We ran RPBE//r2SCAN+rVV10 on the reaction O-H* + ZnEt2 → O-ZnEt* + C2H6 (first ligand exchange) on beta-Si₃N₄ (0001) surface, 6.0 OH/nm² + 6.0 NH/nm² (lateral cell area of 1.50 nm²) (remark: not checked against measurements) and found that its adsorption energy before reaction (negative if bound) is 0.49 eV, its reaction energy (from the separated reactants to the separated products) is -0.99 eV, its reaction energy (from the separated reactants to the separated products, at the best site found) is -0.87 eV, its reaction energy (from the separated reactants to the adsorbed products, before desorption) is -0.82 eV and its desorption energy of the gaseous product is -0.17 eV.
When the reaction O-H* + SbCl3 → O-SbCl2* + HCl (first ligand exchange) on SiO₂(101) surface (α-cristobalite) bearing 4.9 OH/nm² as single silanols (lateral cell area of 1.63 nm²) is calculated with HSE06-D3(BJ)//r2SCAN+rVV10 (remark: not checked against measurements), the adsorption energy before reaction (negative if bound) is -0.80 eV, the reaction energy (from the separated reactants to the separated products) is 0.10 eV, the reaction energy (from the separated reactants to the separated products, at the best site found) is -0.12 eV, the reaction energy (from the separated reactants to the adsorbed products, before desorption) is -0.23 eV and the desorption energy of the gaseous product is 0.34 eV.
When the reaction Sb(CH3)3(g) → Sb(CH3)2* + CH3* (dissociative adsorption; Sb(CH3)2 goes to the P atom and CH3 to the In atom) at two top atoms that face each other across a trough (bare In and bare P) on pristine (110) facet of InP (lateral cell size 1.47 nm²) is calculated with r2SCAN+rVV10 (remark: not checked against measurements), the adsorption energy before reaction (negative if bound) is -1.11 eV and the reaction energy (from the separated reactants to the product) is -0.68 eV.
We ran HSE06-D3(BJ)//r2SCAN+rVV10 on the reaction OH* + EtOH → OEt* + H2O (surface group's replacement) on hydroxylated m-HfO₂(1̄11) surface with 2.3 nm⁻² terminal and 2.3 nm⁻² bridging OH (lateral cell size 1.31 nm²) (remark: not checked against measurements) and found that its adsorption energy before reaction (negative if bound) is -1.44 eV, its reaction energy (from the separated reactants to the separated products) is -0.04 eV, its reaction energy (from the separated reactants to the separated products, at the best site found) is -0.21 eV, its reaction energy (from the separated reactants to the adsorbed products, before desorption) is -1.08 eV and its desorption energy of the gaseous product is 1.04 eV.
We ran rev-vdW-DF2//r2SCAN+rVV10 on the reaction O-Sn(NMe2)3* + H2O → O-Sn(NMe2)2(OH)* + HNMe2 (co-reactant's ligand exchange; following O-H* + Sn(NMe2)4 → O-Sn(NMe2)3* + HNMe2; the grafted Sn is bonded to one O and one OH of the surface) on hydroxylated β-Ga₂O₃ substrate, (010) face, OH site density 5.8 nm^-2 (terminal) and 5.8 nm^-2 (bridging) (lateral cell area of 1.37 nm²) (remark: not checked against measurements; the reference surface relaxed to a lower form) and found that its adsorption energy before reaction (negative if bound) is -0.75 eV, its reaction energy (from the separated reactants to the separated products) is -0.25 eV, its reaction energy (from the separated reactants to the separated products, at the best site found) is -0.52 eV and its reaction energy (from the separated reactants to the adsorbed products, before desorption) is -0.09 eV.
We ran r2SCAN+rVV10 on the ligand transfer F* + AlCl(CH3)2 → CH3* + AlFCl(CH3), which hands CH3 to a top Al atom (originally bonded to 6 F; already with 1 CH3 in place of as many F) on 6-coordinate surface site on α-AlF₃(011̄2) (A = 1.92 nm² per surface cell) (remark: not checked against measurements) and found that its adsorption energy before reaction (negative if bound) is -2.18 eV, its reaction energy (from the separated reactants to the adsorbed products, before desorption) is -0.53 eV and its reaction energy (from the separated reactants to the separated products, in the surface's lowest form found) is 1.18 eV.
We ran HSE06-D3(BJ)//r2SCAN+rVV10 with a CCSD(T) cluster correction on the etch step (*Si)SiF3 + H2O(g) → *SiH + SiF3(OH)(g) (H2O breaking the last Si-Si back bond; once the site has reacted with 2 F2) on F-covered Si(110) with one adatom bound to each topmost Si (1.25 nm² slab model) (remark: not checked against measurements) and found that its adsorption energy before reaction (negative if bound) is -0.21 eV.
When the reaction O-Ga(NMe2)2* + H2O → O-Ga(NMe2)(OH)* + HNMe2 (co-reactant's ligand exchange; following O-H* + Ga(NMe2)3 → O-Ga(NMe2)2* + HNMe2; the grafted Ga is bonded to two O of the surface) on hydroxylated cubic bixbyite In₂O₃(111) with 3.4 bridging OH groups per nm² (lateral cell area of 1.78 nm²) is calculated with rev-vdW-DF2//r2SCAN+rVV10 (remark: not checked against measurements), the adsorption energy before reaction (negative if bound) is -1.08 eV, the reaction energy (from the separated reactants to the separated products) is -0.08 eV, the reaction energy (from the separated reactants to the separated products, at the best site found) is -0.13 eV, the reaction energy (from the separated reactants to the adsorbed products, before desorption) is -0.82 eV and the desorption energy of the gaseous product is 0.74 eV.
We ran rev-vdW-DF2//r2SCAN+rVV10 on the etch step SF6(g) → 2 F (each on 1 Si) + SF4 (on 1 Ge), where the SF4 is held only through its F, with no bond from its S to the surface (SF6 breaking its S-F bond) on clean Si₀.₅Ge₀.₅(100)-p(2×2) with buckled dimers (1.22 nm² slab model) (remark: not checked against measurements; one random arrangement of the alloy) and found that its adsorption energy before reaction (negative if bound) is -0.24 eV and its reaction energy (from the separated reactants to the product) is -4.75 eV.
We ran rev-vdW-DF2//r2SCAN+rVV10 on the reaction O-H* + Zr(NEt2)4 → O-Zr(NEt2)3* + HNEt2 (first ligand exchange) on (1̄11) surface of monoclinic ZrO₂, hydroxylated with 4.5 bridging OH per nm² (lateral cell size 1.33 nm²) (remark: not checked against measurements; includes a rearrangement of the surface) and found that its adsorption energy before reaction (negative if bound) is -1.68 eV.
We ran rev-vdW-DF2//r2SCAN+rVV10 on the reaction Ta(NMe2)5 → Ta(NMe2)4* + NMe2* (dissociative adsorption) on clean wurtzite ZnO(101̄0) surface (lateral cell area of 1.34 nm²) (remark: not checked against measurements) and found that its adsorption energy before reaction (negative if bound) is -1.82 eV and its reaction energy (from the separated reactants to the product) is -2.38 eV.
We ran rev-vdW-DF2//r2SCAN+rVV10 on the ligand transfer F* + CCl4 → Cl* + CFCl3, which hands Cl to the added Zr atom (originally bonded to 6 F) on β-ZrF4(100) with one added ZrF4 unit (1.54 nm² cell) (remark: not checked against measurements) and found that its adsorption energy before reaction (negative if bound) is -0.29 eV, its reaction energy (from the separated reactants to the separated products) is 0.31 eV, its reaction energy (from the separated reactants to the adsorbed products, before desorption) is 0.00 eV, its desorption energy of the gaseous product is 0.31 eV and its reaction energy (from the separated reactants to the separated products, in the surface's lowest form found) is 0.13 eV.